| crystal | space group | system | functional | remark | result | experiment |
|---|---|---|---|---|---|---|
| Rh | #225 | at 300 kelvin | r²SCAN | metallic, and in good metals electrons carry most of the heat; the lattice part leaves out scattering by electrons, so may be too high | electronic thermal conductivity by Wiedemann Franz at 300 K 160 W/(m K); lattice thermal conductivity 50 W/(m K); isotopically pure lattice thermal conductivity 50 W/(m K); lattice thermal conductivity in 100 nm grains 32 W/(m K); lattice thermal diffusivity 18 mm²/s; isochoric heat capacity 2.85 MJ/(m³ K); heat capacity weighted anharmonic linewidth percent of frequency 0.35 | thermal conductivity 150 W/(m K) (fcc, 300 K) |
| Ta₂Te₃ (tantalum telluride) | #12 | at 300 kelvin | r²SCAN+rVV10 | metallic, and in good metals electrons carry most of the heat; the lattice part leaves out scattering by electrons, so may be too high | electronic thermal conductivity by Wiedemann Franz at 300 K (r2SCAN) 3.4 W/(m K); lattice thermal conductivity 4.9 W/(m K); isotopically pure lattice thermal conductivity 5.0 W/(m K); lattice thermal conductivity in 100 nm grains 2.8 W/(m K); lattice thermal diffusivity 3.3 mm²/s; isochoric heat capacity 1.51 MJ/(m³ K); heat capacity weighted anharmonic linewidth percent of frequency 0.98 | - |
| Rh-In compound RhIn₃ | #136 | at 300 kelvin | r²SCAN | metallic, and in good metals electrons carry most of the heat; the lattice part leaves out scattering by electrons, so may be too high | electronic thermal conductivity by Wiedemann Franz at 300 K 10 W/(m K); lattice thermal conductivity within one 100 nm grain (a) 1.0 W/(m K); lattice thermal conductivity within one 100 nm grain (b) 1.0 W/(m K); lattice thermal conductivity within one 100 nm grain (c) 0.72 W/(m K) | - |
| CoGe₂ (cobalt germanide) | #64 | at 300 kelvin | r²SCAN | metallic, and in good metals electrons carry most of the heat; the lattice part leaves out scattering by electrons, so may be too high | electronic thermal conductivity by Wiedemann Franz at 300 K 40 W/(m K); lattice thermal conductivity (a) 4.8 W/(m K); lattice thermal conductivity (b) 6.8 W/(m K); lattice thermal conductivity (c) 6.9 W/(m K) | - |
| YNiSi (yttrium nickel silicide) | #62 | at 300 kelvin | r²SCAN | metallic, and in good metals electrons carry most of the heat; the lattice part leaves out scattering by electrons, so may be too high | electronic thermal conductivity by Wiedemann Franz at 300 K 17 W/(m K); lattice thermal conductivity (a) 3.6 W/(m K); lattice thermal conductivity (b) 5.4 W/(m K); lattice thermal conductivity (c) 4.1 W/(m K) | - |
| NiAs-type AlP | - | at 300 kelvin | r²SCAN | metallic, and in good metals electrons carry most of the heat; the lattice part leaves out scattering by electrons, so may be too high | electronic thermal conductivity by Wiedemann Franz at 300 K 21 W/(m K); lattice thermal conductivity within one 100 nm grain (a) 5.6 W/(m K); lattice thermal conductivity within one 100 nm grain (b) 5.6 W/(m K); lattice thermal conductivity within one 100 nm grain (c) 7.8 W/(m K) | - |
| kagome Fe3Sn2 | R-3m | at 300 K | r²SCAN | metallic, and in good metals electrons carry most of the heat; the lattice part leaves out scattering by electrons, so may be too high | electronic thermal conductivity by Wiedemann Franz at 300 K (PBEsol) 14 W/(m K); lattice thermal conductivity (a) 2.0 W/(m K); lattice thermal conductivity (b) 2.0 W/(m K); lattice thermal conductivity (c) 1.1 W/(m K) | - |
| AlB2-type TaB₂ | - | at 300 kelvin | r²SCAN | metallic, and in good metals electrons carry most of the heat; the lattice part leaves out scattering by electrons, so may be too high | electronic thermal conductivity by Wiedemann Franz at 300 K 62 W/(m K); lattice thermal conductivity (a) 56 W/(m K); lattice thermal conductivity (b) 56 W/(m K); lattice thermal conductivity (c) 39 W/(m K) | thermal conductivity 10.9 W/(m K) (highest literature value, may be lowered by porosity and impurities) |
| orthorhombic Fe₃B | #62 | at 300 kelvin | r²SCAN | metallic, and in good metals electrons carry most of the heat; the lattice part leaves out scattering by electrons, so may be too high | electronic thermal conductivity by Wiedemann Franz at 300 K (PBEsol) 7.5 W/(m K); lattice thermal conductivity (a) 14 W/(m K); lattice thermal conductivity (b) 12 W/(m K); lattice thermal conductivity (c) 9.3 W/(m K) | - |
| Mo-Ni compound MoNi₃ | #59 | at 300 kelvin | r²SCAN | metallic, and in good metals electrons carry most of the heat; the lattice part leaves out scattering by electrons, so may be too high | electronic thermal conductivity by Wiedemann Franz at 300 K 34 W/(m K); lattice thermal conductivity (a) 18 W/(m K); lattice thermal conductivity (b) 19 W/(m K); lattice thermal conductivity (c) 16 W/(m K) | - |
| InBi | P4/nmm | at 300 K | r²SCAN+rVV10 | metallic, and in good metals electrons carry most of the heat; the lattice part leaves out scattering by electrons, so may be too high | electronic thermal conductivity by Wiedemann Franz at 300 K (r2SCAN) 15 W/(m K); lattice thermal conductivity 1.5 W/(m K); isotopically pure lattice thermal conductivity 1.5 W/(m K); lattice thermal conductivity in 100 nm grains 1.2 W/(m K); lattice thermal diffusivity 1.1 mm²/s; isochoric heat capacity 1.34 MJ/(m³ K); heat capacity weighted anharmonic linewidth percent of frequency 3.2 | thermal conductivity 0.011 W/(cm K), or 1.1 W/(m K) |